Calculated properties

crystal; symmetry; system; theory; computed band gap [eV]
Ge2BiSb3Se8; Pm, no. 6; -; GLLB-SC; 0.39
Ag2GeSTe2; Cmc21, no. 36; (100) surface plane, 13.0 Å film; HSEsol; 1.14
Y2AlGaO6; P21/c, no. 14; -; SCAN0; 8.11
LaCuZnGa2; I-4m2; (100) surface, 6.4 Å film; BEEF-vdW; 0.00